Computed values

Within HSE06 ΔSCF on r²SCAN geometries, a Zn atom (with a share of the trapped electrons; neighbours O at 2.02, 2.05 and 2.08 Å; nearest metal Ga at 2.50 Å; 1.48 Å from the defect) at an O vacancy (charge 0; the missing O was bonded to 1 Ga and 2 Zn; nearest metals Ga at 1.5 Å, Zn at 1.5 Å, Zn at 2.2 Å, Ga at 3.2 Å and Ga at 3.6 Å) in amorphous form of InGaZnO4 (remark: not checked against measurements; a learned potential made the glass) is found to have a core-level Zn 2p binding-energy shift (relative to its element's mean in the defect-free film) of 0.02 eV.